{"compound": "NiSn(BO3)2", "space_group": "R-3", "method": "r2SCAN+U", "volume [Å³/atom]": 9.5}
{"compound": "Bi2TiO5", "space_group": "Cmc21", "method": "PBEsol", "volume [Å³/atom]": 15.1}